Calculated properties

Calculations on Z phase (NbCrN) with rSCAN yield a density of electronic states g(E) within roughly 0.4 eV on either side of the Fermi level of 0.366 states/eV per atom.
Calculations on Sc at the Hf position (ScHf) in HfTiSi<sub>2</sub> (space group P2<sub>1</sub>/m) ((001) biaxial strain ε<sub>∥</sub> = -0.8% (ordered-cell indexing), 12.5% Sc) with PBE yield a density of electronic states g(E) within roughly 0.4 eV on either side of the Fermi level of 0.372 states/eV per atom.
Calculations on a neutral vacancy on the Nb sublattice (VNb) in MoNbS<sub>4</sub> (space group P-6m2) (24-atom simulation cell, -1.2% equibiaxial strain parallel to (0001)) with PBEsol yield a density of electronic states g(E) within roughly 0.4 eV on either side of the Fermi level of 0.266 states/eV per atom.
With PBEsol, we obtain for Zn at the Pt position (Zn<sub>Pt</sub>) in Ti<sub>2</sub>VPt (space group Fm-3m) (site fraction 1/8) a density of electronic states g(E) within roughly 0.4 eV on either side of the Fermi level of 1.000 states/eV per atom, a spin polarization P close to the Fermi level of -36.72 %, a total spin moment per cell of 8.277 μB and a largest atomic spin magnetic moment of 1.177 μB.
Calculations on Pt<sub>2</sub>SSe<sub>3</sub> (space group P2/m) with rev-vdW-DF2 yield a density of electronic states g(E) within roughly 0.4 eV on either side of the Fermi level of 0.231 states/eV per atom.
Calculations on NbMo<sub>3</sub>Se<sub>8</sub> (space group Imm2) with r²SCAN+rVV10 (remark: doubtful: the average over energy may be far from the value at the Fermi level itself, and can even change the other way) yield a density of electronic states g(E) within roughly 0.4 eV on either side of the Fermi level of 0.265 states/eV per atom.
With PBEsol, we obtain for Ni at the Cu position (NiCu) in B2 PdCu (space group Pm-3m) (site fraction 1/16) a density of electronic states g(E) within roughly 0.4 eV on either side of the Fermi level of 0.715 states/eV per atom, a spin polarization P close to the Fermi level of -14.45 %, a total spin moment per cell of 1.877 μB and a largest atomic spin magnetic moment of 0.909 μB.
Calculations on PtNi<sub>2</sub>Al<sub>3</sub> (space group Cmmm) with LDA (VWN) yield a density of electronic states g(E) within roughly 0.4 eV on either side of the Fermi level of 0.386 states/eV per atom.
Calculations on Te at the Sb position (TeSb) in In<sub>2</sub>PSb (space group P3m1) (doped at 1 in 9, biaxially strained by +0.5% in the (0001) plane) with r2SCAN yield a density of electronic states g(E) within roughly 0.4 eV on either side of the Fermi level of 0.103 states/eV per atom.
Calculations on HfZrTi<sub>3</sub>N<sub>5</sub> (space group Imm2) with r²SCAN+rVV10 yield a density of electronic states g(E) within roughly 0.4 eV on either side of the Fermi level of 0.400 states/eV per atom.
Calculations on neutral antisite Al on the Co sublattice (AlCo) in CoAl<sub>5</sub> (space group P2/m) (+2% biaxial strain in the (001) plane (cubic {111}), 24-atom supercell) with PBEsol yield a density of electronic states g(E) within roughly 0.4 eV on either side of the Fermi level of 0.412 states/eV per atom.
With PBE, we obtain for Zn substituting for Co in CoAl2 (space group P-3m1) (25% Zn) a density of electronic states g(E) within roughly 0.4 eV on either side of the Fermi level of 0.652 states/eV per atom, a spin polarization P close to the Fermi level of -35.10 %, a total spin moment per cell of 3.609 μB and a largest atomic spin magnetic moment of 1.456 μB.